DFT results

We ran ωB97M-V/C-PCM//B3LYP-D4 on the aqueous cleavage of the Ta-O bond of TaO(OH)2-OTaO(OH)2 (a cluster model of Ta2O5) by HF2⁻ (2 further explicit waters, etchant at 1 mol/L, a path on which the metal first binds the new group) (remark: this method missed its lab check; includes the metal's uptake of water; the metal may hold too few waters; forms with a further bridge, which can be much lower, were left out) and found that its free energy of the pre-reaction complex with respect to the isolated reactants at 25 °C is -86.5 kJ/mol, its ΔG of the first intermediate (bond unbroken, new non-aqua ligand on the metal) vs. separated reactants at 25 °C is -154.3 kJ/mol, its G_rel(TS2) at 25 °C (Ta–F bond making, isolated reactants = 0) is -140.4 kJ/mol, its Gibbs energy of the 2nd intermediate with respect to the infinitely separated reactants at 25 °C (bond retained, new group other than water coordinated to the metal) is -208.5 kJ/mol, its Gibbs energy ΔG of the Ta–O bond-breaking transition state TS3 at 25 °C referenced to infinitely separated reactants is -119.1 kJ/mol and its Gibbs energy ΔG of the post-reactive complex relative to the reactants at infinite separation (25 °C) is -152.5 kJ/mol.

We ran PBE0-D3(BJ)/SMD//B3LYP-D4 on the aqueous cleavage of the Si-C bond of SiF3-CH2SiH3 (a cluster model of SiC or SiCO) by F⁻ with NH4⁺ (3 further explicit waters, etchant at 1 mol/L, its parts already together, associative path) (remark: this method missed its lab check) and found that its free energy of the pre-reaction complex with respect to the isolated reactants at 25 °C is 51.2 kJ/mol, its Gibbs energy of the first transition state relative to the separated reactants (Si-F forms and Si-O forms, 25 °C) is 86.6 kJ/mol, its ΔG(INT) vs. separated reactants (adduct, 25 °C) is 25.0 kJ/mol, its Gibbs energy of the Si–C cleavage/H-transfer transition state (TS2) at 25 °C measured from the reactants at infinite separation is 115.2 kJ/mol and its Gibbs energy ΔG of the post-reactive complex relative to the reactants at infinite separation (25 °C) is -90.4 kJ/mol.

We ran GGA-PBEsol on Ni_i migration in cuprite (Cu2O) (path: the lowest for long-range travel, charge +1) (remark: a rival form or path lies close; the supercell may bias an open shell's anisotropy; not checked against measurements) and found that its strain derivative of the migration barrier for biaxial strain in the (001) plane (tensile positive), minimum over orientations is -13 meV/%, its strain derivative of the migration barrier for biaxial strain in the (001) plane (tensile positive), maximum over orientations is 29 meV/%, its min. dE_m/dε over orientations (uniaxial stress ∥ [110], tensile ε > 0) is -31 meV/% and its highest change in migration barrier per unit tensile strain over all orientations, uniaxial stress along [110] is 27 meV/%.

We ran PBEsol ΔSCF on r2SCAN geometries on La incorporated on the Al sublattice paired with Y incorporated on the Al sublattice in alpha-Al2O3 (charge 0, atom: O with 4 Al at 1.89 to 2.14 Å and 1 La at 2.84 Å, 2.8 Å from the defect) (remark: such values missed their lab check) and found that its O 1s binding energy shift with respect to the pristine bulk is 0.06 eV.

When isolated V atom on substrate-free 1T-PtS2 single layer with a cross-layer S vacancy pair on nearest-neighbour top and bottom sites is calculated with HSE06+rVV10 on r2SCAN+rVV10 geometries (remark: not checked against measurements; may not be converged; the empty opening is metastable; a lower state that displaces an atom of the sheet isn't counted), the permeation barrier across the sheet, referenced to the lowest-energy site is 0.64 eV.

When SiGe (space group F-43m) doped with 3.7×10²⁰ cm⁻³ Zn occupying 1.56% of the Si sublattice (ordered alloy, periodic array of neutral dopants, at the undoped r2SCAN lattice, no spin-orbit coupling) is calculated with TASK on r2SCAN geometries (remark: the same calculation in HSE06 missed its lab check), the calculated Eg(charged) − Eg(neutral) for the undoped host with as many holes in jellium is 0.018 eV, the hole effective mass from the plasma frequency (undoped host in jellium, same p) is 0.294 m_0 and the unscreened plasma energy Ep of the host crystal with the same hole density compensated by jellium instead of dopant ions is 1.85 eV.

We ran r2SCAN+rVV10//rev-vdW-DF2 on the reaction SiH3Cl* → SiH3* + Cl* on Si-terminated tetragonal WSi2(112) precovered with 18.5 W per nm² (1.24 nm² cell) (remark: the same calculation in rev-vdW-DF2 missed its lab check on clean surfaces' barriers; the layer is metastable; no saddle, as the path falls straight to the products; a reactant or product has no intact minimum) and found that its maximum energy along the proposed reaction path, relative to the gas-phase reactant is -3.72 eV.

We ran DD-PBE0 on r2SCAN geometries on an extra Rh atom in hydrogenated amorphous carbon (a-C:H) with 36% H (charge +1, Fermi level at mid-gap, mean over cells' lowest sites) (remark: not checked against measurements; the glass is a bond-switching model; the glass settled further in some cells) and found that its E_sol vs. isolated Rh atom is -1.84 eV.

We ran rev-vdW-DF2 on the reaction Rh(acac)(cod)* → Rh(CH3C(O)CHC(CH2)O)(cod)* + H* on Rh(211) precovered with 1.1 acac per nm² (1.78 nm² cell, acac: acetylacetonate, cod: 1,5-cyclooctadiene) (remark: this method missed its lab check on clean surfaces' barriers) and found that its barrier height from the adsorbed reactant to the transition state is 0.36 eV and its saddle-point energy with respect to the gaseous reactant is -3.12 eV.

When an O atom (bonded to 1 Al at 1.86 Å and 2 Zr at 2.09 to 2.14 Å; 2.3 Å from the defect's centre; 0.1 Å into the amorphous ZrO2 from the interface) at an O vacancy (charge +2; 1.8 Å into the amorphous ZrO2 from the interface) in a stack of a-ZrO2/a-Al2O3 stack is calculated with r2SCAN ΔSCF on HSE06 geometries (remark: atoms' shifts narrowly missed their lab check; one small model of the interface; includes a wider rearrangement of the stack), the defect-induced shift in the O 1s binding energy of the same atom is 0.80 eV.

When the reaction Ni(dmap)2* → Ni(CH3N(CH3)CH2C(CH3)O)(dmap)* + H* on Al/Ni-terminated NiAl(110) precovered with 12.2 Al per nm² (1.64 nm² cell, dmap: 1-dimethylamino-2-propoxide) is calculated with harmonic transition-state theory on r2SCAN+rVV10//rev-vdW-DF2 (remark: the same calculation in rev-vdW-DF2 missed its lab check on clean surfaces' barriers; only an estimate, as no saddle converged; may be too fast, as any rise to the separated fragments isn't counted; further bonds break past the saddle), the log10 of the rate constant of the forward reaction in s⁻¹ at 200 °C is -1.1, the log10 of the rate constant of the forward reaction in s⁻¹ at 300 °C is 1.6, the log10 of the rate constant of the forward reaction in s⁻¹ at 400 °C is 3.5 and the log10 of the reactive uptake coefficient per gas-surface collision at T = 300 °C is 0.0.

We ran r2SCAN+rVV10 on a C atom (in a molecule with no bond to the surface; bonded to 2 H and 2 C; one of 2 alike) of intact adsorbed Ru(EtCp)2 on β-Si3N4(0001) termination carrying 6.0 NH2 + 6.0 NH per nm² (coverage 0.67 per nm²) and found that its carbon–hydrogen bond length is 1.09 angstrom, its min. C-C bond distance is 1.50 angstrom, its max. C-C bond distance is 1.53 angstrom and its z coordinate relative to the highest non-hydrogen atom of the slab without adsorbate is 3.0 angstrom.

We ran r²SCAN on a Zn atom (bonded to 4 O; 3.55 Å from the defect) at an O vacancy (charge 0; the missing O was bonded to 1 In and 2 Zn; nearest metals In at 1.3 Å, Zn at 1.7 Å, Zn at 2.7 Å, Zn at 2.8 Å and Zn at 3.2 Å) in amorphous phase of In-Ga-Zn-O with 5:1:6 cation stoichiometry (remark: not checked against measurements; a learned potential made the glass; includes a lasting rearrangement of the glass; with the core hole its sign may differ) and found that its Zn 1s BE shift (initial state only) vs. mean Zn BE of the defect-free film is -0.12 eV and its initial-state ΔBE(Zn 1s) vs. the same atom without the defect is -0.09 eV.

When gaseous Se(NH2)(OtBu) (name: amido(tert-butoxo)selenium) is calculated with ωB97M-V//ωB97X-D3(BJ), the O 2p character of the added electron's orbital in the geometry-optimised anion is 55 %, the Se 4p character of the added electron's orbital in the geometry-optimised anion is 31 %, the C 2p character of the added electron's orbital in the geometry-optimised anion is 6 % and the root-mean-square (RMS) radius of the orbital occupied by the extra electron in the geometry-optimized anion is 2.0 angstrom.

We ran r2SCAN+rVV10 on rev-vdW-DF2 geometries on an ordered monolayer of the thiol C12H10S (R-SH → RS* + ½ H2, R = biphenyl-4-yl) on unmodified aluminum (111) (3.63 molecules per nm², 1 per cell) (remark: not checked against measurements; a thicker slab binds a little more weakly) and found that its reaction energy per molecule relative to the uncoated surface and gas-phase molecules (negative = favorable) is -1.87 eV.

When an MFM capacitor at V = 0 (film: Pca21 HfO2 (111), both electrodes: Ru (0001)) (6 cation planes thick, hcp Ru strained to fit the film, abrupt single-domain model, polarization counted from cubic fluorite, with 1/2 O removed and 1/2 F added for each outermost cation at its top interface, polarized away from the top interface, planes counted from the interface that the polarization points away from) is calculated with r2SCAN+rVV10 (remark: not checked against measurements), the plane-resolved DOS at E = EF in cation plane no. 1 is 0.11 per eV per cation, the plane-resolved DOS at E = EF in cation plane no. 2 is 0.0053 per eV per cation, the plane-resolved DOS at E = EF in cation plane no. 3 is 0.00030 per eV per cation, the plane-resolved DOS at E = EF in cation plane no. 4 is 0.00036 per eV per cation, the plane-resolved DOS at E = EF in cation plane no. 5 is 0.0065 per eV per cation and the plane-resolved DOS at E = EF in cation plane no. 6 is 0.14 per eV per cation.

When Ca incorporated on the Al sublattice paired with Zr incorporated on the Al sublattice in wurtzite AlN (in its lowest form at each charge) is calculated with DD-r2SCAN (remark: not checked against measurements), the defect relaxation volume in charge state +1 at EF = E_VBM is 20.1 Å3, the V_rel (q = +1, EF = CBM) is 27.1 Å3, the formation energy shift per percent of tensile biaxial (001) strain, q = +1, at EF = EV is -437 meV/%, the lowest slope of formation energy vs. tensile strain among defect orientations, uniaxial stress along [100], charge +1, Fermi level at the valence band maximum is -174 meV/% and the max ∂E_form/∂ε for [100] uniaxial stress, tension positive, maximum taken over orientations, charge state q = +1, εF = VBM is -143 meV/%.

We ran r²SCAN on a Zn atom (bonded to 4 O; 2.82 Å from the defect) at interstitial H (charge -1; as a hydroxyl; nearest metals In at 2.5 Å, In at 2.5 Å, In at 2.7 Å, Zn at 2.8 Å and In at 2.9 Å) in amorphous In-Zn oxide (In:Zn = 1:1) (remark: not checked against measurements; a learned potential made the glass; it may ionize in a larger cell; metals trap two of the electrons, and in HSE06 such forms are almost never as stable as charge +1; without the cell's charged background, about 0.2 eV higher per unit of positive charge; with the core hole its sign may differ) and found that its Zn 1s BE shift (initial state only) vs. mean Zn BE of the defect-free film is 0.41 eV and its initial-state ΔBE(Zn 1s) vs. the same atom without the defect is 0.39 eV.

We ran RPBE on Cl_1 on Ag(110) (remark: the same calculation in r2SCAN+rVV10 missed its lab check on barriers) and found that its lowest hopping diffusion barrier is 0.142 eV and its activation energy for adatom hopping in the second easiest direction is 0.142 eV.

When an intermediate of the gas-phase ligand exchange Pt(acac)2 + SiCl4 → Pt(acac)Cl + SiCl3OC(CH3)(CHC(CH3)(O)) (singlet, with both the old and the new bonds; acac: acetylacetonate) is calculated with ωB97M-V//ωB97X-D3(BJ) (remark: not checked against measurements), the enthalpy at 298 K with respect to the infinitely separated reactants is 30.0 kJ/mol.

We ran r2SCAN+rVV10 on the ligand transfer F* + HCl → Cl* + HF, which hands Cl to a top Hf atom (originally bonded to 6 F) on (-111) facet of HfF4 (1.78 nm² cell) (remark: this method missed its lab check on barriers; the barrier may be largely the molecule's release from another site) and found that its ΔE‡ relative to the adsorbed state is 0.41 eV, its energy of the TS referenced to the separated reactants is -0.11 eV and its energy barrier of the back reaction from the adsorbed products is 0.11 eV.

When Li incorporated on the Ga sublattice paired with Mn incorporated on the Ga sublattice in α-GaN (charge +1, spin 1/2, about Cs symmetry, nucleus: Ga with 4 N at 1.92 to 2.00 Å, 3.17 Å from the atom with the most spin, mean of 2 alike) is calculated with HSE06 (remark: the ground state is unsure; may not be the lowest state of this charge; may be spin-contaminated; the isotropic part lacks core polarization), the ⁶⁹Ga A-tensor eigenvalue of least magnitude is 60.6 MHz, the intermediate-magnitude principal value of the ⁶⁹Ga hyperfine tensor is 61.9 MHz and the principal value of A(⁶⁹Ga) with the greatest magnitude is 74.2 MHz.

When an F atom (bonded to C; F-C 1.35 Å; one of 2 alike) of intact adsorbed hexafluorobutadiene on Ru(0001) (clean surface) (coverage 0.99 per nm²) is calculated with RPBE ΔSCF on r2SCAN+rVV10 geometries (remark: not checked against measurements), the ΔEB(F 1s) + Φ(adsorbate-free surface), relative to gaseous C4F6 F bonded to C at 1.31 Å is -3.74 eV.

We ran HSE06 on a Fe interstitial in monoclinic HfO2 (P21/c, monoclinic) (net spin 3 μB at charge +1 and 2 μB at charge 0) (remark: a lower electronic state was found; such values missed their lab check) and found that its reorganisation energy λ for q = +1, starting at the q = 0 equilibrium geometry is 1.12 eV and its reorganisation energy λ for q = 0, starting at the q = +1 equilibrium geometry is 1.17 eV.